First-principles data

Q: What does rev-vdW-DF2 give for NiCl2 adsorbate on delta-Ni2Si(100) indexed with b < a < c, Ni termination, precovered with N(CH3)2 at 3.8 nm⁻² (lateral cell area: 1.05 nm²) (remark: this method missed its lab check on clean surfaces; the surface itself rearranges; the layer rearranges into a higher form than its reference, and a lower one may exist)?
A: The adsorbate binding energy (negative = attractive) is -3.13 eV and the E_ads − E_ads(clean surface), positive if weaker is 0.76 eV.

Q: What does RPBE-D3//r2SCAN+rVV10 give for ZnEt2 adsorbed on fluorinated α-Al2O3(1-102), with 8.2 terminal F and 8.2 bridging F per nm² (molecular adsorption, coverage 0.82 nm⁻²) (remark: not checked against measurements; the surface is metastable, as it has a lower form; at best metastable, as a reacted form is lower in r2SCAN+rVV10)?
A: The electronic adsorption energy ΔE_ads, exothermic negative is -0.38 eV.

Task: estimate the RPBE//rev-vdW-DF2 result for Al(CH3)3 adsorbed on Mo(321) with a precoverage of 7.2 CH3 nm⁻² (lateral cell area: 1.11 nm²) (remark: the same calculation in rev-vdW-DF2 missed its lab check on clean surfaces; it may split as it lands; the search may have missed a lower arrangement of the layer).
Answer: adsorbate binding energy (negative = attractive) 0.18 eV

Q: What does rev-vdW-DF2 give for Al(hfac)(CH3)2 adsorbed on Rh(100) (hfac: hexafluoroacetylacetonate) (remark: this method missed its lab check)?
A: The adsorbate binding energy (negative = attractive) is -2.75 eV and the formation energy w.r.t. Al(s) + CH4(g) + H2O(g) + HF(g) + H2(g) is 6.41 eV.

Task: estimate the optB88-vdW//rev-vdW-DF2 result for Co(Me-amd)2 adsorbed on Si-terminated CoSi2(111) precovered with 8.1 Cl per nm² (1.49 nm² cell, Me-amd: N,N'-dimethylacetamidinate) (remark: the same calculation in rev-vdW-DF2 missed its lab check on clean surfaces; the surface itself rearranges; includes a transfer of charge that depends on the cell, and is probably overstated).
Answer: adsorbate binding energy (negative = attractive) -2.05 eV

Q: What does r2SCAN+rVV10//rev-vdW-DF2 give for adsorbed CH3OH on Me-amd-precovered (3.1 nm⁻²) Ru(0001) (1.59 nm² cell, Me-amd: N,N'-dimethylacetamidinate) (remark: the same calculation in rev-vdW-DF2 missed its lab check on clean surfaces)?
A: The adsorbate binding energy (negative = attractive) is -0.35 eV.

Q: What does RPBE-D3//r2SCAN+rVV10 give for N2 adsorbed on single-layer WS2 without a substrate (molecular adsorption, coverage 0.72 nm⁻²) (remark: not checked against measurements)?
A: The electronic adsorption energy ΔE_ads, exothermic negative is -0.12 eV.

Q: What does r2SCAN+rVV10//rev-vdW-DF2 give for Si3H8 adsorbed on the CH3-precovered Si-terminated TaSi2(10-12) surface (7.9 CH3/nm²) (lateral cell area: 1.53 nm²) (remark: the same calculation in rev-vdW-DF2 missed its lab check on clean surfaces; the surface itself rearranges; the layer rearranges into a lower form than its reference; an adsorbed state may be short-lived; it may split as it lands; the layer has a lower arrangement that the search missed)?
A: The adsorbate binding energy (negative = attractive) is -0.39 eV.

Q: What does r2SCAN+rVV10//rev-vdW-DF2 give for Al(N(CH3)2)(C2H5)2* on D0₂₃-ZrAl3(110) (Al-terminated) (remark: the same calculation in rev-vdW-DF2 missed its lab check; some starts fell apart, so it may be short-lived)?
A: The adsorbate binding energy (negative = attractive) is -2.36 eV and the formation energy relative to Al(s), CH4(g), NH3(g) and H2(g) is 2.69 eV.

Task: estimate the RPBE//rev-vdW-DF2 result for MoI4 adsorbed on Si-terminated Mo3Si(110) precovered with 8.9 Si per nm² (1.35 nm² cell) (remark: the same calculation in rev-vdW-DF2 missed its lab check on clean surfaces).
Answer: adsorbate binding energy (negative = attractive) -0.81 eV

Q: What does rev-vdW-DF2 give for (CH3)3CNH2 adsorbed on Ir(111) with a precoverage of 7.8 NH nm⁻² (lateral cell area: 1.03 nm²) (remark: this method missed its lab check on clean surfaces; the layer has a lower arrangement that the search missed)?
A: The adsorbate binding energy (negative = attractive) is -0.63 eV.

Task: estimate the optB88-vdW//rev-vdW-DF2 result for CH2NH adsorbed on Al-terminated NiAl(100) (remark: the same calculation in rev-vdW-DF2 missed its lab check).
Answer: adsorbate binding energy (negative = attractive) -2.89 eV and formation energy taking CH4(g), NH3(g) and H2(g) as reference states -0.55 eV

Q: What does r2SCAN+rVV10 give for Hf(NEtMe)4 adsorbed on bare Si0.5Ge0.5(100), with buckled dimers (p(2×2)) (coverage 0.41 per nm², intact) (remark: this method missed its lab check; one random arrangement of the alloy)?
A: The electronic adsorption energy ΔE_ads, exothermic negative is -3.85 eV.

Task: estimate the rev-vdW-DF2 result for CO/Ni(100), clean surface (molecular adsorption, coverage 1.04 nm⁻²) (remark: the same calculation in r2SCAN+rVV10 missed its lab check).
Answer: electronic adsorption energy ΔE_ads, exothermic negative -2.06 eV

Q: What does r2SCAN+rVV10 give for W(NtBu)2(NMe2)2 adsorbed on hydroxylated wurtzite ZnO(0001), with 5.6 bridging OH per nm² (molecular adsorption, coverage 0.69 nm⁻²) (remark: not checked against measurements; the slab has an unscreened polarization field; a bond of the surface opens)?
A: The electronic adsorption energy ΔE_ads, exothermic negative is -2.64 eV.

Q: What does optB88-vdW//rev-vdW-DF2 give for I adsorbed at the Si termination of IrSi(011) (b < a < c axis convention) in the presence of 4.4 pre-adsorbed PF3 per nm² (lateral cell area: 1.57 nm²) (remark: the same calculation in rev-vdW-DF2 missed its lab check on clean surfaces)?
A: The adsorbate binding energy (negative = attractive) is -2.16 eV and the E_ads − E_ads(clean surface), positive if weaker is 0.40 eV.

Q: What does rev-vdW-DF2 give for CoH(PF3)4 on Co/Si-terminated CoSi(100) with 20.5 preadsorbed Co atoms/nm² (lateral cell area: 1.56 nm²) (remark: this method missed its lab check on clean surfaces; it may split as it lands)?
A: The adsorbate binding energy (negative = attractive) is -0.80 eV.

Q: What does rev-vdW-DF2 give for SiH2(NEt2)2 adsorbed on bare TiN(111), ending in Ti (coverage 0.68 per nm², intact) (remark: the same calculation in r2SCAN+rVV10 missed its lab check; at best metastable, as a reacted form is lower in r2SCAN+rVV10)?
A: The electronic adsorption energy ΔE_ads, exothermic negative is -3.32 eV.

Task: estimate the RPBE//rev-vdW-DF2 result for CF2O on Pt(111) (remark: the same calculation in rev-vdW-DF2 missed its lab check).
Answer: adsorbate binding energy (negative = attractive) 0.12 eV and formation energy w.r.t. H2O(g) + CH4(g) + HF(g) + H2(g) 3.11 eV

Q: What does HSE06-D3//r2SCAN+rVV10 give for W(NtBu)2(NMe2)2 adsorbed on Ge(100)-(2×1), with one H on each dimer atom (molecular adsorption, coverage 0.39 nm⁻²) (remark: not checked against measurements)?
A: The electronic adsorption energy ΔE_ads, exothermic negative is -0.93 eV.

Q: What does optB88-vdW//rev-vdW-DF2 give for Al(N(CH3)2)3 adsorbed on Al/Sc-terminated Al3Sc(111) precovered with 6.9 Cl per nm² (lateral cell area: 2.03 nm²) (remark: the same calculation in rev-vdW-DF2 missed its lab check on clean surfaces; the layer rearranges into a higher form than its reference, and a lower one may exist)?
A: The adsorbate binding energy (negative = attractive) is -1.36 eV and the E_ads − E_ads(clean surface), positive if weaker is 0.78 eV.

Q: What does rev-vdW-DF2 give for Ti(CH3)Cl3 adsorbed on Al-terminated γ-TiAl(110) precovered with 6.6 C2H5 per nm² (lateral cell area: 1.37 nm²) (remark: this method missed its lab check on clean surfaces; the surface itself rearranges; an adsorbed state may be short-lived; may include a further rebuilding of the surface)?
A: The adsorbate binding energy (negative = attractive) is -0.47 eV.

Task: estimate the rev-vdW-DF2 result for Al(CH3CH(CH2)CH3)2I adsorbed on Al/Cu-terminated θ-CuAl2(101) (remark: this method missed its lab check; some starts fell apart, so it may be short-lived).
Answer: adsorbate binding energy (negative = attractive) -1.48 eV and formation energy relative to Al(s), CH4(g), HI(g) and H2(g) 2.62 eV

Q: What does rev-vdW-DF2 give for SiH2I2 adsorbed on Ru/Si-terminated CsCl-type RuSi(110) precovered with 16.5 Ru per nm² (0.97 nm² cell) (remark: this method missed its lab check on clean surfaces; the program warned about an electronic state; an adsorbed state may be short-lived; it may split as it lands)?
A: The adsorbate binding energy (negative = attractive) is -1.56 eV.

Q: What does rev-vdW-DF2 give for SiH3N(CH3)2 on Si-terminated C54 TiSi2(111) with preadsorbed C6H6 (1.7 nm⁻²) (lateral cell area: 1.82 nm²) (remark: this method missed its lab check on clean surfaces)?
A: The adsorbate binding energy (negative = attractive) is -1.05 eV.

Task: estimate the ωB97M-V//r2SCAN+rVV10 result for clean anatase TiO2(001) with adsorbed O2 (molecular adsorption, coverage 0.78 nm⁻²) (remark: not checked against measurements; the real surface's reconstruction is left out; the surface is metastable, as it has a lower form).
Answer: electronic adsorption energy ΔE_ads, exothermic negative -0.15 eV

Q: What does r2SCAN+rVV10 give for SiMe3Cl adsorbed on GaN(10-10), with one F on each top Ga and one H on each top N (molecular adsorption, coverage 1.01 nm⁻²) (remark: not checked against measurements; at best metastable, as a reacted form is lower in r2SCAN+rVV10)?
A: The electronic adsorption energy ΔE_ads, exothermic negative is -0.69 eV.

Q: What does r2SCAN+rVV10 give for atomic N adsorbed on Si(100)-(2×1), with one Br on each dimer atom (coverage 0.85 per nm²) (remark: not checked against measurements; distant slab atoms move, so it may depend on the cell's size; a bond of the surface opens)?
A: The electronic adsorption energy ΔE_ads, exothermic negative is -4.60 eV and the ΔE_ads relative to ½ N2(g) is 0.19 eV.

Q: What does rev-vdW-DF2 give for CH3C(CH2)NH2* on Al/Cu-terminated η2-CuAl(001), Miller indices in the b < c < a setting (remark: this method missed its lab check)?
A: The adsorbate binding energy (negative = attractive) is -1.98 eV and the formation energy taking CH4(g), NH3(g) and H2(g) as reference states is 1.26 eV.

Q: What does RPBE//rev-vdW-DF2 give for NbBr5 on the Si-terminated (10-12) surface of NbSi2 precovered with 9.8 H/nm² (lateral cell area: 1.53 nm²) (remark: the same calculation in rev-vdW-DF2 missed its lab check on clean surfaces; the surface itself rearranges; the layer rearranges into a higher form than its reference, and a lower one may exist; it may split as it lands)?
A: The adsorbate binding energy (negative = attractive) is 0.42 eV.

Q: What does r2SCAN+rVV10//rev-vdW-DF2 give for SiHCl3 adsorbed on Si-terminated MnP-type RhSi(011) (axes b < a < c) precovered with 3.8 CH2CHCH2 per nm² (lateral cell area: 1.58 nm²) (remark: the same calculation in rev-vdW-DF2 missed its lab check on clean surfaces; the layer has a lower arrangement that the search missed)?
A: The adsorbate binding energy (negative = attractive) is -0.49 eV.

Q: What does RPBE-D3//r2SCAN+rVV10 give for SiH2I2 adsorbed on single-layer WSe2 without a substrate (molecular adsorption, coverage 0.66 nm⁻²) (remark: not checked against measurements)?
A: The electronic adsorption energy ΔE_ads, exothermic negative is -0.56 eV.